Calculated properties

1. Ra₂ZnF₆ [P3̄m1]: DFT (PBEsol) (remark: without LO-TO splitting) highest-frequency Γ mode without LO–TO splitting 428 cm-1
2. TiMoTe₄ [P6̄m2]: DFT-LDA (remark: without LO-TO splitting) highest-frequency Γ mode without LO–TO splitting 287 cm-1
3. NaLiAgAs [F-43m]: PET-MAD-S 1.6 (machine-learned potential) (remark: without LO-TO splitting) highest-frequency Γ mode without LO–TO splitting 260 cm-1
4. AcSCl [F-43m]: BLYP+SOC (remark: without LO-TO splitting) highest-frequency Γ mode without LO–TO splitting 203 cm-1
5. ZrReS4 [Cm]: rVV10 (remark: without LO-TO splitting) highest-frequency Γ mode without LO–TO splitting 375 cm-1
6. Zr₄CN₃ [R3̄m], shear strain of +1.5% between the [0001] and [11̄00] directions: PET-MAD-S 1.6 (machine-learned potential) (remark: without LO-TO splitting) highest-frequency Γ mode without LO–TO splitting 563 cm-1
7. CsSnFBr₂ [P2₁/m]: MACE-MPA-0 (machine-learned potential) (remark: without LO-TO splitting) highest-frequency Γ mode without LO–TO splitting 412 cm-1
8. ordered Hf₁.₅Ti₀.₅Pd [P4mm]: HSE06 hybrid DFT (remark: without LO-TO splitting) highest-frequency Γ mode without LO–TO splitting 260 cm-1
9. Ti₇TaC₄ [R3m]: MACE-MPA-0 (machine-learned potential) (remark: without LO-TO splitting) highest-frequency Γ mode without LO–TO splitting 673 cm-1
10. ZrCu2Ge [P63/mmc]: DFT (PBEsol) (remark: without LO-TO splitting) highest-frequency Γ mode without LO–TO splitting 234 cm-1
11. SrZnSi₂N₄ [I4̄]: PET-OMAD-S+D3(BJ) (machine-learned potential) (remark: without LO-TO splitting) highest-frequency Γ mode without LO–TO splitting 896 cm-1
12. Pt₃Au₆ZnHg₂ [Cmm2], +2% (100) biaxial strain: PET-OMat-S (machine-learned potential) (remark: without LO-TO splitting) highest-frequency Γ mode without LO–TO splitting 163 cm-1